Simulation summary

| Compound | System | Functional | Remark | Result |
|---|---|---|---|---|
| interstitial O in the subsurface region of the Si-terminated C49 TiSi2(021) surface | axes a < c < b, 1.2 O atoms/nm², most stable site 2.37 to 4.73 Å deep | rev-vdW-DF2 | this method missed its lab check on pure metals; the real surface would probably be partly covered by its own adatoms | oxygen absorption energy from H2O gas with release of H2 gas (positive = endothermic) 1.49 eV; relative energy vs. surface O 2.85 eV |
| interstitial sulfur just below the scandium-terminated (010) surface of ScSi | a, b, c with c < a < b, 1.7 atoms of S per nm², most favourable site in the first 2.15 Å under the surface | rev-vdW-DF2 | this method missed its lab check on pure metals; run without spin, though it may be magnetic; metastable, as a structure with a displaced host atom lies over 1 eV lower | sulfur absorption energy from H2S gas with release of H2 gas (positive = endothermic) 1.49 eV; relative energy vs. surface S 3.76 eV |
| Mo/Si-terminated tetragonal MoSi2(110) surface with subsurface interstitial F | 1.9 F/nm², most stable site at a depth of 2.15–4.3 Å | BEEF-vdW on rescaled rev-vdW-DF2 geometries | the same calculation in rev-vdW-DF2 missed its lab check on pure metals; metastable, as a structure with a displaced host atom lies over 1 eV lower | energy of absorption per F atom from HF gas, releasing ½ H2 gas (negative for exothermic uptake) 4.72 eV; relative energy vs. surface F 5.74 eV |
| C at a subsurface interstitial site of Mo(111) | C in its lowest-energy position at depths up to 2.15 Å, 1.9 atoms nm⁻² | RPBE on rescaled rev-vdW-DF2 geometries | the same calculation in rev-vdW-DF2 missed its lab check on pure metals | energy change on absorbing C from CH4(g) and releasing 2 H2(g) (negative if energetically favourable) 2.38 eV; relative energy vs. surface C 0.88 eV |